First-principles data

formula, space group, method, result
WSnPtS6, Cm, rVV10, G_VRH 21.58 GPa; E_VRH 54.03 GPa; ν_H 0.252
BaMgAg, P4/nmm, DFT (PBEsol), G_VRH 6.77 GPa; E_VRH 18.61 GPa; C11 34.02 GPa; C12 23.00 GPa; C13 22.64 GPa; C33 24.77 GPa
calcium dihydride, Fm-3m, DFT (PBEsol), G_VRH 32.72 GPa; E_VRH 79.48 GPa; total energy with respect to the Pnma structure 46.23 meV/atom; ν_H 0.215; aggregate compressional wave velocity V_P 7.058 km s⁻¹; aggregate shear-wave velocity V_S 4.254 km s⁻¹
LaAg4In, F-43m, DFT (PBEsol), G_VRH 37.26 GPa; E_VRH 98.46 GPa; C11 128.2 GPa; C12 73.53 GPa; C44 45.83 GPa; ν_H 0.321
K2TeBr4, I4/mmm, BEEF-vdW, G_VRH 5.04 GPa; E_VRH 13.01 GPa; C11 25.00 GPa; C12 5.72 GPa; C13 3.73 GPa
Hf3Ni2Ga, P4/mmm, PET-OMat-S (machine-learned potential), G_VRH 37.00 GPa; E_VRH 101.2 GPa; C11 166.6 GPa; C12 112.3 GPa; C13 103.4 GPa; C33 171.8 GPa
ordered Hg0.25Cd0.75S0.5Te0.5, P3m1, Stillinger-Weber (force field), G_VRH 23.59 GPa; E_VRH 60.87 GPa; C11 76.18 GPa; C12 31.46 GPa; C13 32.32 GPa; C33 92.91 GPa
BaAl2S2Se2, Cccm, PET-OMat-S+D3(BJ) (machine-learned potential), G_VRH 20.05 GPa; E_VRH 50.28 GPa; ν_H 0.254; aggregate compressional wave velocity V_P 4.081 km s⁻¹; aggregate shear-wave velocity V_S 2.344 km s⁻¹; Debye temperature derived from elastic moduli 258.8 K
InAsO2, R-3m, SevenNet-l3i5 (machine-learned potential), G_VRH 30.88 GPa; E_VRH 87.14 GPa; C11 179.2 GPa; C12 132.6 GPa; C13 146.9 GPa; C33 327.7 GPa
SrSnV2O8, P-3m1, PET-OMat-S (machine-learned potential), G_VRH 10.67 GPa; E_VRH 30.43 GPa; ν_H 0.426; aggregate compressional wave velocity V_P 4.715 km s⁻¹; aggregate shear-wave velocity V_S 1.689 km s⁻¹; Debye temperature derived from elastic moduli 226.0 K
PbSn5Te6, C2/m, MACE-MPA-0 (machine-learned potential), G_VRH 20.48 GPa; E_VRH 51.98 GPa; ν_H 0.269; aggregate compressional wave velocity V_P 3.151 km s⁻¹; aggregate shear-wave velocity V_S 1.772 km s⁻¹; Debye temperature derived from elastic moduli 182.6 K
CsKRb2Li4Te4, I4mm, PET-OMAD-S (machine-learned potential), G_VRH 10.36 GPa; E_VRH 26.05 GPa; max. Γ phonon freq. (computed cell) 314.6 1/cm; ΔE_mix vs. P4mm CsRbLi2Te2 and P4mm KRbLi2Te2 1.882 meV/atom; ν_H 0.257; aggregate compressional wave velocity V_P 2.862 km s⁻¹